DFT results

## monoclinic Li2Ni(CO3)2 in P21/c
r2SCAN+U results
formation energy: -1.77 eV/atom

## tetragonal CeEu4S5 in I4/mmm
r²SCAN results
formation energy: -2.43 eV/atom